Calculated properties

1. amorphous SiO2 with 4.1 OH per nm², band of the Hf-N stretch of N bonded to two C and Hf (mixed with the rock of CH3 bonded to C; the higher in wavenumber of 2 such; one mode per cell) at the reacting site before the step O-H* + O-Hf(NEtMe)3* → (O)2Hf(NEtMe)2* + HNEtMe (earlier: Hf(NEtMe)4 binds at O-H and loses NEtMe as HNEtMe), 1.5 nm² cell: rev-vdW-DF2 (remark: one small patch, and a learned potential made the glass) mean length of the stretching bonds 2.016 Å